Calculated properties

We ran r2SCAN+rVV10 on Sr$_3$Sc$_2$O$_6$ (strontium scandium oxide) (I4/mmm) (on the lattice of Sr3Al2O6) and found that its calculated E$_g$^dir is 2.883 eV. When TiTaNb2C2 (P3m1) is calculated with PBEsol+DMFT, the max. long-lived d moment (PM state) is 0.097 Bohr magnetons, the largest equal-time local magnetic moment of any d shell is 1.682 Bohr magnetons and the quasiparticle mass enhancement 1/Z is 1.063. We ran GAM on PbSi2CGe2 (Cm) and found that its calculated band gap is 0.00 eV. When ScAgSe2 (P-3m1) (at 2 GPa) is calculated with DFT-PBEsol, the lowest optical phonon frequency at Γ (imaginary shown as negative) is 71.00 cm-1, the direction-averaged lattice contribution to the thermal conductivity at 300 K is 1.549 W/mK, the lattice thermal conductivity perpendicular to the c axis at 300 K is 1.646 W/mK, the c-axis lattice thermal conductivity at 300 K is 1.356 W/mK and the mean phonon thermal conductivity κ$_{ph}$ at 300 K, excluding phonon-isotope scattering is 1.553 W/mK. We ran DFT-PBEsol on Ga$_3$Al$_2$BN$_6$ (P3m1) (remark: without LO-TO splitting) and found that its top zone-centre optical mode is 1119 cm-1. We ran rVV10 on Na$_3$Ca$_3$AsSb$_2$ (P$\bar{6}$2m) and found that its incompressibility is 35 GPa. We ran PET-OMAD-S (machine-learned potential) on LuMgNO (P4/mmm) (+3% biaxial strain in the (110) plane) and found that its strain energy is 20.34 meV atom⁻¹ and its mean in-plane stress (negative in compression) is 8.553 GPa. When Mg2PbGeSb4 (I-4) is calculated with hybrid DFT (HSE06), the calculated E$_g$^dir is 0.571 eV and the harmonic mean of the directional hole effective masses is 0.117 m0.